Computed values

Q: What does r²SCAN give for Pr2Ga (#62)?
A: The lightness in the CIE L*a*b* color space is 80, the a* value is -1, the CIELAB yellow-blue coordinate b* is 0.00 and the C* is 1.

Task: estimate the r²SCAN result for Ca3Co4P4 (#217).
Answer: lightness in the CIE L*a*b* color space 75, a* value 1, CIELAB yellow-blue coordinate b* 0.00 and C* 1

Q: What does r²SCAN give for Ca2AlSn (#11)?
A: The lightness in the CIE L*a*b* color space is 73, the a* value is 2, the CIELAB yellow-blue coordinate b* is 1 and the C* is 2.

Q: What does r²SCAN give for W5Mo7 (#10)?
A: The lightness in the CIE L*a*b* color space is 80, the a* value is 1, the CIELAB yellow-blue coordinate b* is 1 and the C* is 1.

Q: What does r²SCAN give for Ta3AlB4 (#47)?
A: The lightness in the CIE L*a*b* color space is 77, the a* value is 2, the CIELAB yellow-blue coordinate b* is -2 and the C* is 3.

Q: What does r²SCAN give for SrY3In4 (#123)?
A: The lightness in the CIE L*a*b* color space is 83, the a* value is -2, the CIELAB yellow-blue coordinate b* is -1 and the C* is 3.

Q: What does r²SCAN give for BaCaB12 (Fm-3m)?
A: The lightness in the CIE L*a*b* color space is 64, the a* value is -3, the CIELAB yellow-blue coordinate b* is 0.00 and the C* is 3.

Q: What does r²SCAN give for NiRu4Ir (#38)?
A: The lightness in the CIE L*a*b* color space is 87, the a* value is 0.00, the CIELAB yellow-blue coordinate b* is -1 and the C* is 1.

Task: estimate the r²SCAN result for Ag2In3Sn4 (C2/m).
Answer: lightness in the CIE L*a*b* color space 92, a* value 0.00, CIELAB yellow-blue coordinate b* 1 and C* 1

Task: estimate the r2SCAN+rVV10 result for ZnIn2Bi (#160).
Answer: lightness in the CIE L*a*b* color space 89, a* value -3, CIELAB yellow-blue coordinate b* 1 and C* 3

Q: What does r²SCAN give for NbRu (P4/mmm)?
A: The lightness in the CIE L*a*b* color space is 80, the a* value is -2, the CIELAB yellow-blue coordinate b* is -4 and the C* is 4.

Task: estimate the r²SCAN result for Dy2NiAs2 (P63/mmc).
Answer: lightness in the CIE L*a*b* color space 70, a* value 0.00, CIELAB yellow-blue coordinate b* 3 and C* 3

Task: estimate the r²SCAN result for Y2Ta2C3 (#12).
Answer: lightness in the CIE L*a*b* color space 71, a* value 3, CIELAB yellow-blue coordinate b* 7 and C* 7

Q: What does r2SCAN+rVV10 give for ZnAlSn2As4 (I-42m)?
A: The lightness in the CIE L*a*b* color space is 64, the a* value is -5, the CIELAB yellow-blue coordinate b* is -5 and the C* is 7.

Q: What does r²SCAN give for Ca2Pt3CuAs4 (#115)?
A: The lightness in the CIE L*a*b* color space is 71, the a* value is 10, the CIELAB yellow-blue coordinate b* is 12 and the C* is 15.

Task: estimate the r²SCAN result for TaRhPt4 (C2/m).
Answer: lightness in the CIE L*a*b* color space 81, a* value 1, CIELAB yellow-blue coordinate b* 0.00 and C* 1

Q: What does r²SCAN give for Hf4RuZn3 (P4/mmm)?
A: The lightness in the CIE L*a*b* color space is 79, the a* value is 2, the CIELAB yellow-blue coordinate b* is 2 and the C* is 4.

Task: estimate the r²SCAN result for Y3Ru2Ir (#123).
Answer: lightness in the CIE L*a*b* color space 72, a* value 2, CIELAB yellow-blue coordinate b* 8 and C* 9

Task: estimate the r²SCAN result for TaV3Mo8 (#65).
Answer: lightness in the CIE L*a*b* color space 81, a* value 1, CIELAB yellow-blue coordinate b* 2 and C* 2

Task: estimate the r²SCAN result for ScAgZn11 (#12).
Answer: lightness in the CIE L*a*b* color space 82, a* value 2, CIELAB yellow-blue coordinate b* -4 and C* 5

Task: estimate the r²SCAN result for YRhGa4 (Pmma).
Answer: lightness in the CIE L*a*b* color space 81, a* value 0.00, CIELAB yellow-blue coordinate b* 0.00 and C* 0.00

Q: What does r²SCAN give for Ca2Pt3InGa4 (P-4m2)?
A: The lightness in the CIE L*a*b* color space is 83, the a* value is 1, the CIELAB yellow-blue coordinate b* is 9 and the C* is 9.

Q: What does r²SCAN give for LaPd2Sn2 (#11)?
A: The lightness in the CIE L*a*b* color space is 77, the a* value is -1, the CIELAB yellow-blue coordinate b* is 21 and the C* is 21.

Q: What does r²SCAN give for Nb4ZnSnC2 (#187)?
A: The lightness in the CIE L*a*b* color space is 75, the a* value is 2, the CIELAB yellow-blue coordinate b* is 2 and the C* is 3.

Task: estimate the r²SCAN result for Ta5AlB2 (I4/mcm).
Answer: lightness in the CIE L*a*b* color space 75, a* value 1, CIELAB yellow-blue coordinate b* 3 and C* 3

Q: What does r²SCAN give for ErMg (Pm-3m)?
A: The lightness in the CIE L*a*b* color space is 79, the a* value is 2, the CIELAB yellow-blue coordinate b* is 1 and the C* is 2.

Q: What does r²SCAN give for Pa2NiSi3 (#25)?
A: The lightness in the CIE L*a*b* color space is 76, the a* value is 1, the CIELAB yellow-blue coordinate b* is 2 and the C* is 2.

Q: What does r²SCAN give for SrNi2Zn2 (#70)?
A: The lightness in the CIE L*a*b* color space is 80, the a* value is 0.00, the CIELAB yellow-blue coordinate b* is 2 and the C* is 2.

Task: estimate the r²SCAN result for Mg4Ir2Au (I4/mmm).
Answer: lightness in the CIE L*a*b* color space 77, a* value 1, CIELAB yellow-blue coordinate b* 0.00 and C* 1

Q: What does r²SCAN give for La2Zn2Ga (#65)?
A: The lightness in the CIE L*a*b* color space is 81, the a* value is 1, the CIELAB yellow-blue coordinate b* is -1 and the C* is 1.

Task: estimate the r²SCAN result for Sr2RhPd3In4 (P-4m2).
Answer: lightness in the CIE L*a*b* color space 84, a* value 0.00, CIELAB yellow-blue coordinate b* 10 and C* 10

Task: estimate the r²SCAN result for Sc2MoFe3 (#194).
Answer: lightness in the CIE L*a*b* color space 78, a* value 0.00, CIELAB yellow-blue coordinate b* 2 and C* 2